Simulation summary

With r2SCAN, we obtain for an H atom (neighbours Ga at 1.68 Å (which has 4 O), Zn at 1.97 Å (2 O); nearest O at 2.55 and 2.59 Å) at an O vacancy holding one H (charge -1; as H on metal; the missing O was bonded to 1 In, 1 Ga and 1 Zn; nearest metals Zn at 1.5 Å, Ga at 1.9 Å, In at 2.2 Å, Zn at 2.7 Å and In at 3.1 Å) in amorphous InGaZnO4 of low density (5.24 g/cm³) (remark: such values missed their lab check, which had only other elements; a learned potential made the glass; metals trap two of the electrons, and in HSE06 such forms are almost never as stable as charge +1) a ²H quadrupole coupling constant C_Q of 0.051 MHz and an asymmetry ηQ of the quadrupole coupling tensor of 0.22.